{"formula": "Sc2Pt3Si2", "sg": "Pbam", "case": "wavelength: 633, thickness: 10", "xc": "r2SCAN, for the best-conducting or the mean polarisation", "first plasmon energy E_p (best-conducting or mean polarisation) [eV]": 19.29, "photon energy for an interband contribution of 1 to the imaginary permittivity (light polarized along the best-conducting direction or polarization-averaged) [eV]": 0.71}